Simulation summary

thermal ALD of molybdenum on Mo(110) with MoO2Cl2 as the precursor, followed by HI and then H2, doses: 10 Pa for 2 s then 100 Pa for 10 s then 100 Pa for 10 s, with 5 s purges by a mean-field microkinetic model on rev-vdW-DF2 (worse than guessing on published processes) (remark: this model missed its lab check; saturation is unsure, as dense layers rebuild the surface; no growth of Mo, with solid MoO2 favoured; that may be false, as this functional puts deposition too far uphill) -> net Mo growth per cycle (200 °C) 0.00 atoms/nm²
thermally activated (plasma-free) ALD of Mo5Si3 on Mo5Si3(110) with Si termination, half-cycles in the order MoF6, SiH4, doses: 10 Pa for 2 s then 100 Pa for 10 s, with 5 s purges by a mean-field microkinetic model on r²SCAN+rVV10//rev-vdW-DF2 (worse than guessing on published processes) (remark: this model missed its lab check; some by-products' volatility is assumed; saturation is unsure, as dense layers rebuild the surface; no growth of Mo5Si3; that may be false, as this functional puts deposition too far uphill) -> net Mo growth per cycle (100 °C) 0.00 atoms/nm², net Si growth per cycle (100 °C) 0.00 atoms/nm²
MoSi2 thermal ALD using MoBr4 first, SiHCl3 second and H2 third, on the Mo/Si-terminated tetragonal MoSi2(110) substrate, doses: 10 Pa for 2 s then 100 Pa for 10 s then 100 Pa for 10 s, with 5 s purges by a mean-field microkinetic model on RPBE//rev-vdW-DF2 (worse than guessing on published processes) (remark: this model missed its lab check; growth from the precursor alone may be false; some by-products' volatility is assumed; no growth of MoSi2; that may be false, as this functional puts deposition too far uphill) -> net Mo growth per cycle (100 °C) 0.041 atoms/nm², net Si growth per cycle (100 °C) 0.082 atoms/nm²